First-principles data

## clean Cu(111), reaction HfCp(NMe2)3 → Hf(C5H5)(NMe2)2* + NMe2* (HfCp(NMe2)3 = (cyclopentadienyl)tris(dimethylamido)hafnium) at a full inhibitor layer of octylphosphonic acid (bound by OctPO3H2 → PC8H18O3* + ½ H2; 5.4 per nm²), lateral cell area: 1.48 nm²
rev-vdW-DF2//r2SCAN+rVV10 results
remark: not checked against measurements; a structure isn't fully relaxed; a surface atom is drawn up, over an unknown barrier; from a constrained structure, not a true saddle; its electronic state is in doubt
transition-state energy (relative to the separated reactants): 3.47 eV
activation barrier (from the adsorbed state): 3.97 eV
shift of the transition-state energy by the inhibitor (inhibited less uninhibited surface, each at its best site): 3.66 eV

## bare TiN(100), reaction [C6H6N]* + AlHMe2 → Me* + [C6H6N]AlHMe* (AlHMe2 = hydridodimethylaluminium) at a full inhibitor layer of aniline (bound by aniline → C6H6N* + ½ H2; 4.5 per nm²), less one molecule per cell,, 1.78 nm² cell
rev-vdW-DF2//r2SCAN+rVV10 results
remark: not checked against measurements; a lower path may exist; its electronic state is in doubt; the top may be a constrained point on the way into the layer; the top of the way in, as none of the reaction's own was located
transition-state energy (relative to the separated reactants): -0.19 eV